Simulation summary

Mg3Zn18S9P2Te10 [P1], middle pair
functional: DFT-HSE06
computed widest gap near the Fermi level: 1.732 eV
computed gap between filled and empty levels: 0.000 eV

Ir12TiHf3 [P4/mmm], neutral interstitial C atom (C_i), calculated in a cell of 32 atoms
functional: DFT-PBEsol
density of states within about 0.4 eV of the Fermi level: 0.555 states/eV per atom

WCo2Al [P4/mmm]
functional: DFT-PBEsol
formation energy: -0.32 eV per atom

Cu2SeTe [I-42d]
functional: DFT-PBEsol
density of states within about 0.4 eV of the Fermi level: 0.689 states/eV per atom

Ag3PtMg2O6 [C2/m]
functional: DFT (LDA)
density of states within about 0.4 eV of the Fermi level: 0.478 states/eV per atom

Cr3GaN [R-3m]
functional: PBEsol+DMFT
largest lasting moment of a d shell in the paramagnet: 0.736 μB
largest instantaneous moment of a d shell: 2.146 μB

Au2Ta3 [I4/mmm]
functional: DFT-HSE06
computed band gap: 0.00 eV

Hf2Nb3C2N3 [C2/m], (100) surface, 13.8 Å film
functional: DFT-r2SCAN
mean distance to the nearest neighbour: 2.122 Å
distance between the film's outermost nuclei: 12.58 Å
shortest distance between two atoms: 1.958 Å